Calculated properties

Task: estimate the DFT (r2SCAN) result for monoclinic CdRuSr₂O₆ [C2/m].
Answer: density of states N(E) averaged over approximately E_F ± 0.2 eV 0.487 states/eV per atom, electron spin polarization in an energy window around E_F 100 % and highest spin moment of any atom 1.227 Bohr magnetons

Q: What does DFT-PBEsol give for rhombohedral AlHf₂C [R-3m]?
A: The θ_D from elastic constants is 405.0 K.

Q: What does DFT (r2SCAN) give for tetragonal CuAuSrGe₂ [I-4m2]?
A: The heat of formation is -0.45 eV/atom.

Q: What does DFT-PBEsol give for triclinic ordered CaAs₀.₂₅P₂.₇₅ [P1] (remark: doubtful)?
A: The average ε_∞ is 12.36 and the mean long-wavelength refractive index is 3.516.

Task: estimate the hybrid DFT (HSE06) result for orthorhombic SnZn₃S₂Se₂ [Cmmm] (remark: without LO-TO splitting).
Answer: highest-frequency Γ mode without LO–TO splitting 249 cm-1

Q: What does LDA+SOC give for orthorhombic RhYC₂ [Amm2] (uniaxial [010] strain of -2%) (remark: doubtful)?
A: The mean Fermi speed is 3.481 10⁵ m/s.

Q: What does hybrid DFT (HSE06) give for Ge [P43212] (+1.12% shear strain between [110] and [001])?
A: The mean nearest-neighbour (NN) spacing is 2.484 angstrom, the minimum first-shell coordination distance d_min of Ge is 2.481 angstrom and the distance from germanium to the furthest atom in its first coordination sphere is 2.517 angstrom.

Q: What does DFT (r2SCAN) give for tetragonal TaGe [I4₁md] (with the lattice vectors of TaP)?
A: The density of states N(E) averaged over approximately E_F ± 0.2 eV is 0.748 states/eV per atom and the mean Fermi speed is 2.582 10⁵ m/s.

Task: estimate the hybrid DFT (HSE06) result for Ti6HfV2In3 [Cmmm].
Answer: calculated bandgap energy 0.00 eV

Task: estimate the hybrid DFT (HSE06) result for tetragonal InAlCu₄Sc₆ [I4/mmm].
Answer: cell volume per atom 18.6 Å³/atom

Task: estimate the DFT-PBEsol result for trigonal WTa₂SiC₄ [P3m1] ((0001) in-plane biaxial strain of +1.6%) (remark: without LO-TO splitting).
Answer: highest-frequency Γ mode without LO–TO splitting 706 cm-1

Q: What does r2SCAN+D3(BJ)-ATM+SOC give for cubic InTi₃N [Pm-3m] ((001) in-plane biaxial strain of +1%)?
A: The ΔE vs. the undeformed cell is -1.104 meV/atom and the average in-plane normal stress (+ tensile, − compressive) is 0.001 GPa.

Task: estimate the PET-OMAD-S (machine-learned potential) result for BaSr2Zn [P4mm].
Answer: cell volume per atom 41.3 Å³/atom

Task: estimate the DFT-PBEsol result for tetragonal Ir₂SrGe₂ [I4/mmm].
Answer: electrical resistivity at 300 K 18.0 μΩ-cm

Task: estimate the PET-OMat-S (machine-learned potential) result for tetragonal Mn₄FeGe₃ [P4/mmm].
Answer: elastic stiffness constant C11 67.09 GPa, elastic stiffness constant C12 72.12 GPa, elastic stiffness constant C13 62.07 GPa, elastic stiffness constant C33 191.2 GPa and elastic stiffness constant C44 12.34 GPa

Q: What does hybrid DFT (HSE06) give for tetragonal SnInMg₂Sr [I4mm]?
A: The cell volume per atom is 28.0 Å³/atom.

Q: What does OFR2 give for rhombohedral YTlS₂ [R3m] (with the lattice vectors of CsYS₂)?
A: The calculated minimum vertical band gap is 2.684 eV.

Task: estimate the vdW-DF3-opt1 result for tetragonal In₂PdHf [P4/mmm].
Answer: heat of formation -0.38 eV/atom

Task: estimate the DFT-PBEsol result for hexagonal Ga₅Ba [P6/mmm].
Answer: lattice parameter a 4.556 angstrom, c lattice constant 7.243 angstrom, density 6.199 g/cc and mean nearest-neighbour (NN) spacing 2.824 angstrom

Task: estimate the DFT (r2SCAN) result for hexagonal Ti₆GeSi₂ [P-62m].
Answer: heat of formation -0.70 eV/atom

Q: What does hybrid DFT (HSE06) give for Al2At3 [I41/amd] (on the lattice of Tl2At3) (remark: doubtful: the k-mesh, or the interpolation on it, may be too coarse)?
A: The density of states N(E) averaged over approximately E_F ± 0.2 eV is 0.192 states/eV per atom.

Q: What does DFT-PBEsol give for pyrite-type GeN₂ ((001) in-plane biaxial strain of +0.5%)?
A: The ΔE vs. the undeformed cell is 0.769 meV/atom and the average in-plane normal stress (+ tensile, − compressive) is 2.843 GPa.

Task: estimate the PET-MAD-S 1.6+D3(BJ) (machine-learned potential) result for cubic ZnBa₂SeO₆ [Fm-3m] ((001) in-plane biaxial strain of +2.4%).
Answer: lowest Γ-point phonon frequency excluding acoustic modes (imaginary reported as negative) 62.98 cm-1

Q: What does DFT-PBEsol give for tetragonal InAgMg₂Se₄ [I-42m] ((100) in-plane biaxial strain of +1.5%) (remark: without LO-TO splitting)?
A: The highest-frequency Γ mode without LO–TO splitting is 276 cm-1.